In4AlP4As (space group I-4m2)
functional: MACE-MPA-0 (machine-learned potential)
volume: 25.9 Å³ per atom

ScTaZn4 intermetallic (space group P63mc, No. 186)
functional: DFT-HSE06
computed band gap: 0.00 eV

barium strontium indium oxide (Ba2SrInO) (space group P4/mmm, No. 123)
functional: DFT-HSE06
density of states within about 0.2 eV of the Fermi level: 0.510 states/eV per atom
shear modulus (Hill average): 21.26 GPa
Young's modulus (Hill average): 52.78 GPa
elastic constant C11: 54.65 GPa
elastic constant C12: 11.27 GPa
elastic constant C13: 30.50 GPa

YPdAu4 intermetallic (space group F-43m, No. 216)
functional: DFT (LDA)
formation energy: -0.48 eV per atom